DFT results

orthorhombic Hf₃Ti₂C₅ in No. 71, Vac_Hf⁰ (site 2 of 2), 30-atom host supercell, chemical potentials taken from the elemental phases
functional: r2SCAN
formation energy: 9.87 eV

tetragonal Zr₄PtCu in No. 123, Vac_Zr⁰ (14-fold site), 24-atom host supercell, chemical potentials taken from the elemental phases
functional: PBEsol
formation energy: 3.19 eV